Computed values

orthorhombic ClLaSe(100) surface in Pnma, no. 62, 15.0 Å slab by PBEsol => E$_{vac}$ − E$_{CBM}$ 4.55 eV
Y2NiF8 in C2/m, (001) surface, 8.6 Å film by r2SCAN => E$_{vac}$ − E$_{CBM}$ 2.61 eV
2H-NiBaO3(11-20) surface in No. 194, film 5.6 angstroms in thickness by optB88-vdW => E$_{vac}$ − E$_{CBM}$ 3.28 eV
monoclinic Ca$_{4}$O$_{5}$Sr(010) surface in C2/m, no. 12, 5.1 Å slab by PBEsol => E$_{vac}$ − E$_{CBM}$ 1.73 eV
monoclinic N$_{2}$OZr$_{2}$(100) surface in C2/m, no. 12, 9.5 Å slab by r2SCAN+D3(BJ)-ATM => E$_{vac}$ − E$_{CBM}$ 2.59 eV
tetragonal AsCdCs(100) surface in P4/nmm, no. 129, 9.2 Å slab by r2SCAN+rVV10 => E$_{vac}$ − E$_{CBM}$ 2.23 eV
monoclinic AsCoO$_{4}$ in C2/m, no. 12, free-standing 2D crystal, 4 monolayers by sX-LDA => E$_{vac}$ − E$_{CBM}$ 5.07 eV
monoclinic GeTe$_{2}$(001) surface in C2/c, no. 15, 14.4 Å slab by HSE06 (remark: doubtful: this k-mesh is coarse for a metal) => E$_{vac}$ − E$_{CBM}$ 4.73 eV
tetragonal BeNaP(100) surface in P4/nmm, no. 129, 7.5 Å slab by HSE06 => E$_{vac}$ − E$_{CBM}$ 2.16 eV
delafossite CuO$_{2}$Sc(11$\bar{2}$0) surface in R$\bar{3}$m, no. 166, 8.0 Å slab by HSE06 => E$_{vac}$ − E$_{CBM}$ 1.43 eV
rhombohedral Cd$_{3}$S$_{2}$Te$_{3}$Zn$_{2}$(11$\bar{2}$0) surface in R3m, no. 160, 8.5 Å slab by GAM => E$_{vac}$ − E$_{CBM}$ 3.77 eV
Pb2RuBiO6 in P21/c, (001) surface, 4.2 Å film by HSE06 (remark: not the ground state) => E$_{vac}$ − E$_{CBM}$ 3.93 eV
AsO$_{2}$, Se substitutional on O (site 1 of 3) in a sheet, 1 out of 16 by HSEsol (remark: doubtful) => E$_{vac}$ − E$_{CBM}$ 3.87 eV
orthorhombic NiO$_{3}$Tl(100) surface in Pnma, no. 62, 5.3 Å slab by HSE06 => E$_{vac}$ − E$_{CBM}$ 5.70 eV
tetragonal Al$_{5}$P$_{4}$Sb(100) surface in I$\bar{4}$, no. 82, 4.4 Å slab by BLYP+D3 => E$_{vac}$ − E$_{CBM}$ 4.39 eV
tetragonal Ag$_{2}$GeMgS$_{4}$(100) surface in I$\bar{4}$, no. 82, 11.3 Å slab by HSE06 => E$_{vac}$ − E$_{CBM}$ 4.43 eV
vacancy-ordered double perovskite I$_{6}$PdRb$_{2}$(111) surface, 12.8 Å slab by PBEsol => E$_{vac}$ − E$_{CBM}$ 5.34 eV
tetragonal O$_{4}$SeSr(001) surface in I4$_{1}$/a, no. 88, 12.1 Å slab by optB86b-vdW => E$_{vac}$ − E$_{CBM}$ 3.53 eV
orthorhombic Al$_{2}$As$_{4}$In$_{3}$Sb(010) surface in Imm2, no. 44, 8.5 Å slab by HSE06 => E$_{vac}$ − E$_{CBM}$ 3.81 eV
Mo$_{3}$S$_{2}$Se$_{8}$W$_{2}$, free-standing 2D crystal by HSE06 => E$_{vac}$ − E$_{CBM}$ 3.70 eV
orthorhombic AgRb$_{2}$S$_{4}$Ta(010) surface in Fddd, no. 70, 13.5 Å slab by HSE06 => E$_{vac}$ − E$_{CBM}$ 2.44 eV
tetragonal AuBr$_{4}$Fr$_{5}$(100) surface in I4/mmm, no. 139, 7.8 Å slab by PBEsol => E$_{vac}$ − E$_{CBM}$ 2.21 eV
Ca3SeC3 in P-6m2, (11-20) surface, 6.1 Å film by PBEsol => E$_{vac}$ − E$_{CBM}$ 2.91 eV
half-Heusler AsIrZr(110) surface, 4.3 Å slab by r2SCAN => E$_{vac}$ − E$_{CBM}$ 3.67 eV